Computed values

r2SCAN, of the electrons alone, at long wavelengths gives the potassium sodium chloride KNaCl2 in Imma a real part of the refractive index of 1.525 and a n_max − n_min of 0.003.

r2SCAN, of the electrons alone, at long wavelengths predicts that Cs4Ta3SbF24 in R-3 has a real part of the refractive index of 1.426 and a n_max − n_min of 0.001.

HSE06, of the electrons alone, at long wavelengths gives the thallium zinc fluoride Tl2ZnF4 in I4/mmm a real part of the refractive index of 1.762 and a n_max − n_min of 0.016.

r2SCAN, of the electrons alone, at long wavelengths predicts that rubidium aluminate (RbAlO2) in Fd-3m has a real part of the refractive index of 1.631 and a n_max − n_min of 0.000.

r2SCAN, of the electrons alone, at long wavelengths predicts that the sodium cadmium fluoride NaCdF3 in R3c has a real part of the refractive index of 1.482 and a n_max − n_min of 0.003.

r2SCAN, of the electrons alone, at long wavelengths gives the thorium titanium oxide ThTiO4 in I4_1/a a real part of the refractive index of 2.191 and a n_max − n_min of 0.076.

r2SCAN, of the electrons alone, at long wavelengths predicts that BaMoO4 in P-6 has a real part of the refractive index of 1.859 and a n_max − n_min of 0.372.

PBEsol, of the electrons alone gives the potassium sodium silver chloride KNa2Ag2Cl5 in I4/mmm a real part of the refractive index of 1.891 and a n_max − n_min of 0.031.

r2SCAN, of the electrons alone, at long wavelengths gives the strontium copper hafnium sulfide Sr2Cu2HfS5 in C2/m a real part of the refractive index of 2.690 and a n_max − n_min of 0.345.

r2SCAN, of the electrons alone, at long wavelengths predicts that lithium aluminum molybdate (LiAlMo2O8) in P-3m1 has a real part of the refractive index of 1.837 and a n_max − n_min of 0.098.

r2SCAN, of the electrons alone, at long wavelengths predicts that the sodium gallium sulfide NaGaS2 in I-42d has a real part of the refractive index of 2.068 and a n_max − n_min of 0.000.

r2SCAN, of the electrons alone, at long wavelengths predicts that magnesium thiocyanate (Mg(SCN)2) in C2/m has a real part of the refractive index of 1.750 and a n_max − n_min of 0.422.

r2SCAN, of the electrons alone, at long wavelengths gives zircon-type thorium silicate a real part of the refractive index of 1.872 and a n_max − n_min of 0.058. When ThSiO4 (I41/amd) is measured, the refractive index is 1.8 (tetragonal, single value listed).

r2SCAN, of the electrons alone, at long wavelengths gives VO2F in Cc a real part of the refractive index of 2.185 and a n_max − n_min of 0.481.

r2SCAN, of the electrons alone, at long wavelengths gives SrCa2(O2)3 in C2 a real part of the refractive index of 1.762 and a n_max − n_min of 0.100.

r2SCAN, of the electrons alone, at long wavelengths gives SrCaSi in Pnma a real part of the refractive index of 3.490 and a n_max − n_min of 0.047.